Computed values

Mn6FeCoNi4 intermetallic [I4/mmm]; optB86b-vdW (remark: doubtful: it includes the strain energy of another functional's geometry); energy of mixing from Mn3FeNi2 and Mn3CoNi2 in the P4/mmm structure 3.383 meV/atom